Calculated properties

Crystal	System	Method	Remark	s-projected atomic spin population (PAW sphere) [electrons]	Atomic p spin population (PAW sphere) [electrons]
low-density amorphous structure of InGaZnO<sub>4</sub> at 5.53 grams per cubic centimetre	O atom (neighbours Ga at 1.83 Å (which has 4 O), In at 2.10 Å (3 O), In at 2.23 Å (6 O); 4.22 Å from the defect) at an O vacancy holding one H (charge 0; as H on metal; the missing O was bonded to 2 In and 1 Zn; nearest metals Zn at 1.9 Å, In at 2.2 Å, In at 2.2 Å, In at 3.2 Å and Zn at 3.2 Å)	r2SCAN	a learned potential made the glass; it may ionize in a larger cell; this form is never the stable one in HSE06	0.009	0.057